r²SCAN+rVV10 predicts that the 180° DW on (31-40) in wurtzite-type AlN (stepped IDB* (a kink each 3½ cells), propagating through movement of those kinks, under -2% c-plane biaxial strain) (remark: this method missed its lab check) has an expansion across the domain wall of 3 pm.
r²SCAN+rVV10 predicts that the 180° DW on (31-40) in wurtzite-type SiC (stepped IDB* (a kink each 3½ cells), propagating through movement of those kinks, under +2% c-plane biaxial strain) (remark: this method missed its lab check) has an expansion across the domain wall of 4 pm.
r²SCAN+rVV10 gives the 180° DW on (31-40) in wurtzite-type GaN (stepped IDB* (a kink each 3½ cells), propagating through movement of those kinks, under +2% c-plane biaxial strain) (remark: this method missed its lab check) an expansion across the domain wall of 5 pm.